Computed values

| Crystal | Space group | System | Functional | Result |
|---|---|---|---|---|
| Rb2BaOsO6 | C2/m | - | r2SCAN meta-GGA | calculated least direct gap 1.36 eV |
| GdNiO2 | P21/m | (11-1) surface, slab: large | RPBE | adsorption energy of O by RPBE 0.74 eV |